Computed values

r²SCAN+U gives a (211) slab of cubic ZrMnSr2O6 (Fm-3m) an E_surf of 1.59 J m⁻². r²SCAN+rVV10 predicts that tetragonal AlHg2CuS4 (I-42m) has an E_f of -0.58 eV per atom. r2SCAN predicts that the (112) surface of Zr3Rh5 (Cmcm) (remark: perhaps lowered by a distortion) has an E_surf of 2.13 J m⁻². HSE06 predicts that triclinic RbNTeO3F4 (P-1) has a magnetization M of 0.00 μB per atom. r²SCAN+rVV10 gives β-VAgO3 (Cm) a calculated E_gap of 1.66 eV. strained cells' stresses (r²SCAN+rVV10) gives hexagonal Ca3BO3P (P63/mmc) an AMSET input longitudinal modulus of 141 GPa. r2SCAN predicts that a (331) slab of CaF2-type CoSi2 (non-spin-polarized) has a work function of 4.97 eV. When CoSi2 (Fm-3m) is measured, the work function is 4.62 eV (polycrystal). HSEsol gives rhombohedral InGeTe (R-3m) a calculated smallest direct band-gap energy E_g,dir of 0.06 eV, a crystallographic density D_x of 5.67 g/cm^3 and an energy above the lowest-energy combination of other phases of 37 meV per atom.